Simulation summary

Q: What does WC give for Zn2SnMgO4 (P-42m) (at 8 GPa)?
A: The calculated band gap is 0.6 eV.